DFT results

compound & symmetry & case & functional & remark & result \\
\hline
GaAl2N3 & I-4m2 & neutral N vacancy (next to 4 Al), 54-atom cell & HLE16 & - & net spin magnetic moment per cell 0.997 μB; maximum local spin moment 0.049 μB \\
tetragonal LaVO4 & I41/amd & H substituting for O, 12.5% H & r²SCAN & - & net spin magnetic moment per cell 1 μB; maximum local spin moment 0.725 μB \\
Ba2 Ca1 Sr1 Te4 & P2/m, #10 & As$_{Te}$ (next to 3 Ba, 2 Ca and 1 Sr), 12.5% As-doped & optPBE-vdW & - & net spin magnetic moment per cell 0.949 μB; maximum local spin moment 0.272 μB \\
Al1 Ga1 Mn1 & P4$_2$/mmc, #131 & neutral Mn$_{Al}$, supercell of 24 atoms & GGA-PBEsol & doubtful: two programs disagree under PBEsol & net spin magnetic moment per cell 11.9 μB \\
H4 I2 O2 Sr1 & C2/m, #12 & Te$_{I}$, 1 out of 6 & GGA-PBEsol & - & net spin magnetic moment per cell 1 μB; maximum local spin moment 0.441 μB \\
MoSi2-type Ti$_2$Pd & - & Mn$_{Ti}$, 1 out of 18 & r2SCAN+rVV10 & doubtful & net spin magnetic moment per cell 2.327 μB \\
Bi2 O9 Si3 & P6$_3$/m, #176 & Ir$_{Si}$, 1 out of 6 & LDA & - & net spin magnetic moment per cell 1 μB; maximum local spin moment 0.545 μB \\
Ba2OsInO6 & Fm-3m & K substituting for Ba, 1 in 6 & GAM & not the ground state & net spin magnetic moment per cell 7.999 μB; maximum local spin moment 1.849 μB \\
NiAl$_2$O$_4$ spinel & - & Mg$_{Al}$, 1 out of 8 & HSE & - & net spin magnetic moment per cell 9 μB; maximum local spin moment 1.864 μB \\
Ag1 Al1 O2 & Pna2$_1$, #33 & Cu$_{Al}$, 1 out of 8 & r²SCAN & - & net spin magnetic moment per cell 2 μB; maximum local spin moment 0.910 μB \\
theta-Al2O3 & C2/m & Mo substituting for Al (6-fold site), 1 in 12 & GAM & - & net spin magnetic moment per cell 3 μB \\
4H-ZnS & - & vanadium incorporated on the Zn sublattice (site 2 of 2), 1 out of 16 & r²SCAN & - & net spin magnetic moment per cell 3 μB; maximum local spin moment 2.390 μB \\